Relaxed structures from a DFT study of the gas-phase ligand exchange Ti(CH3)2Cl2 + Al(CH3)3 → Ti(CH3)3Cl + Al(CH3)2Cl

They can include metastable forms and fragments. Learned potentials proposed many of the starting structures.

A free molecule (3 C, 1 Cl, 9 H and 1 Ti atoms, singlet), relaxed in ωB97X-D3(BJ):
14
pbc="F F F"
Ti 0.322 -0.503 -0.043
C 1.474 1.112 0.445
H 1.974 0.941 1.414
H 2.242 1.276 -0.331
H 0.837 2.01 0.52
C -1.133 -0.633 1.387
H -1.697 0.315 1.426
H -0.677 -0.825 2.373
H -1.827 -1.457 1.146
C -0.624 -0.034 -1.793
H 0.118 0.107 -2.598
H -1.314 -0.846 -2.08
H -1.198 0.9 -1.662
Cl 1.505 -2.363 -0.206

The products' complex (1 Al, 5 C, 2 Cl, 15 H and 1 Ti atoms, singlet), relaxed in ωB97X-D3(BJ):
24
pbc="F F F"
Ti -0.09 -0.524 1.111
C -1.398 -1.969 1.752
H -1.254 -2.212 2.815
H -1.242 -2.872 1.138
H -2.43 -1.608 1.594
C -0.07 0.419 2.945
H 0.192 -0.316 3.724
H 0.679 1.228 2.94
H -1.06 0.848 3.172
Cl -0.339 1.739 0.186
Cl -0.796 -1.122 -1.246
Al -0.249 0.957 -1.962
C 1.789 -1.302 1.13
H 1.913 -1.935 2.024
H 1.953 -1.906 0.222
H 2.521 -0.476 1.164
C -1.724 1.717 -2.97
H -2.681 1.607 -2.435
H -1.571 2.793 -3.161
H -1.834 1.225 -3.952
C 1.629 0.932 -2.467
H 2.025 1.951 -2.614
H 1.786 0.381 -3.411
H 2.252 0.445 -1.698

An intermediate (1 Al, 5 C, 2 Cl, 15 H and 1 Ti atoms, singlet), relaxed in ωB97X-D3(BJ):
24
pbc="F F F"
Ti -1.428 -0.403 0.476
C -1.931 -2.287 1.136
H -2.911 -2.55 0.709
H -2.021 -2.22 2.234
H -1.179 -3.045 0.875
C -1.551 -1.109 -1.444
H -1.284 -0.341 -2.185
H -0.85 -1.956 -1.523
H -2.575 -1.469 -1.625
Cl -3.306 0.58 1.069
Cl 0.566 -0.784 1.735
Al 1.378 0.744 0.206
C 2.099 -0.286 -1.29
H 1.414 -1.062 -1.668
H 2.342 0.372 -2.144
H 3.037 -0.793 -1.003
C -0.405 1.668 -0.198
H -0.831 2.21 0.664
H -1.219 1.483 -0.918
H 0.209 2.422 -0.728
C 2.442 2.008 1.244
H 3.325 1.522 1.693
H 2.817 2.835 0.616
H 1.864 2.459 2.068

An intermediate (1 Al, 5 C, 2 Cl, 15 H and 1 Ti atoms, singlet), relaxed in ωB97X-D3(BJ):
24
pbc="F F F"
Ti 0.774 -0.886 -0.342
C -0.399 -2.566 -0.501
H -1.41 -2.434 -0.093
H 0.117 -3.394 0.012
H -0.471 -2.786 -1.579
C 1.978 -1.191 -1.963
H 2.892 -0.58 -1.899
H 2.261 -2.256 -1.941
H 1.431 -0.966 -2.892
Cl -1.062 0.23 -1.609
Cl 2.197 -1.491 1.242
Al -0.874 1.183 0.447
C -1.236 -0.274 1.723
H -0.579 -1.15 1.839
H -1.208 0.231 2.707
H -2.259 -0.66 1.58
C 1.161 1.408 0.219
H 1.937 1.082 -0.496
H 1.651 1.499 1.199
H 0.939 2.429 -0.145
C -1.812 2.878 0.596
H -2.902 2.728 0.675
H -1.497 3.435 1.496
H -1.631 3.529 -0.275
